Crystal  Symmetry  System  Functional  Remark  Result
24R-SiC  R3m  Cl_C (site 3 of 8), x_Cl = 12.5%  r2SCAN  -  calculated HOMO-LUMO energy gap ΔEHL 0.000 eV
W2SeTe3  -  Sb substituting for Te (site 1 of 3) in a sheet, 1 in 18  r2SCAN  doubtful  energy of substitution 1.42 eV
ZrSc3O  Pm-3m  neutral Sc_Zr, 35-atom supercell, referenced to the pure elements  r2SCAN  -  energy of formation -0.18 eV
AlZnAu2Mg  P3m1  -  PET-OMat-S (machine-learned potential)  without LO-TO splitting  highest-frequency Γ mode without LO–TO splitting 286 cm^-1
In3Sr2  Fdd2  -  HSE06  -  electronic density of states near the Fermi level (within about 0.4 eV) 0.432 states/eV per atom
BaBi2O6  P-31m  (10-11) surface, 14.8 Å film  r²SCAN+rVV10  -  ionization potential (IP) 6.90 eV
Zn8Pt  I4/mmm  -  PET-OMat-S (machine-learned potential)  -  ΔEf -0.14 eV atom⁻¹
TiNbO4  Pmma  (100) surface, 5.8 Å film  PBEsol+DMFT  -  maximum PM-phase persistent d-shell moment 0.093 μB; largest instantaneous d-shell magnetic moment 1.171 μB; quasiparticle mass enhancement 1.023